DFT results

| Formula | Functional | Result |
|---|---|---|
| TaS2 (0001) deposited on cubic BN (110) | r²SCAN+rVV10 | shortest interfacial contact distance 3.15 Å; interface dipole (ID) 0.14 eV |
| P63/mmc BN(0001) on Pn-3m SiC2N4(111) | r²SCAN+rVV10 | shortest interfacial contact distance 1.55 Å |
| P213 CoSi(110) on F-43m ZnS(110) | r²SCAN+rVV10 | shortest interfacial contact distance 2.15 Å; interface dipole (ID) 0.44 eV |
| Y2BiO2 (101) deposited on Cs2ZrCl6 (100) | r²SCAN+rVV10 | shortest interfacial contact distance 2.86 Å; interface dipole (ID) 0.05 eV |